{"formula": "Au3TaTe4", "sg": "P-43m", "xc": "PBEsol", "hole effective mass (harmonic mean over directions) [mₑ]": 0.279, "VRH shear modulus G [GPa]": 16.90, "Young's modulus E in the Hill approximation [GPa]": 42.71, "elastic stiffness constant C11 [GPa]": 55.12, "elastic stiffness constant C12 [GPa]": 17.59}
{"formula": "TaRuAs", "sg": "F-43m", "case": "(111) plane strained biaxially by +3%, remaining dimensions unchanged", "xc": "PET-OMat-S (machine-learned potential)", "strain energy [meV per atom]": 36.08, "average in-plane normal stress (+ tensile, − compressive) [GPa]": 10.07}